Simulation summary

amorphous In-Ga-Zn oxide (In:Ga:Zn = 1:2:1), O atom (bonded to 1 In, 1 Ga and 1 Zn at 1.80 to 2.07 Å), defect-free, quenched sample 5 by r2SCAN (remark: such values missed their lab check; a learned potential made the glass) => C_Q(¹⁷O) -5.11 MHz, EFG asymmetry parameter η 0.69